DFT results

r²SCAN gives trigonal BeGa2N4Th (11-22) (P3121, trigonal) (differently terminated) (remark: may be polar) a surface energy per unit area of 1.5 J/m2.
PBEsol gives B8 magnesium telluride (20-23) a surface energy per unit area of 0.5 J/m2.
r²SCAN gives orthorhombic AlNOZn (120) (Pna21, orthorhombic) a surface energy per unit area of 1.6 J/m2.
r²SCAN gives L12 CoNi3 (221) (Pm-3m, cubic) a surface energy per unit area of 2.4 J/m2.
r²SCAN predicts that cubic B4Dy12Pb3Sn (411) (Im-3m, cubic) has a surface energy per unit area of 1.4 J/m2.
r2SCAN+rVV10 predicts that the (011) surface of Na7Ge3Se7 (P-1) has a surface energy per unit area of 0.4 J/m2.
r²SCAN gives tetragonal Ga4O12Si3 (110) (I-42d, tetragonal) a surface energy per unit area of 1.6 J/m2.
r²SCAN predicts that orthorhombic GeIrRhTeZr2 (010) (Pmm2, orthorhombic) (remark: may be polar) has a surface energy per unit area of 1.7 J/m2.
r2SCAN+D4 gives tetragonal CuHf (001) (P4/nmm, tetragonal) a surface energy per unit area of 2.0 J/m2.
r2SCAN+rVV10 gives tetragonal AgCuGeHgTe4 (101) (I-4, tetragonal) (differently terminated) a surface energy per unit area of 0.5 J/m2.
r²SCAN gives the (110) surface of La3CuAs2Te2 (Fdd2) a surface energy per unit area of 0.8 J/m2.
r²SCAN predicts that rhombohedral sodium vanadium trioxide (10-14) (R3c, rhombohedral) (remark: may be polar) has a surface energy per unit area of 1.7 J/m2.
r²SCAN predicts that monoclinic lanthanum orthoantimonate (100) (P21/c, monoclinic) has a surface energy per unit area of 0.9 J/m2.
r²SCAN gives monoclinic Al2CaGeO6 (110) (P21/c, monoclinic) a surface energy per unit area of 0.9 J/m2.
r²SCAN predicts that the (0001) surface of Pb2Ce2N2Se3 (R-3m) (remark: may be polar) has a surface energy per unit area of 1.1 J/m2.
r²SCAN predicts that the (001) surface of PrScO3 (Pnma) has a surface energy per unit area of 1.5 J/m2.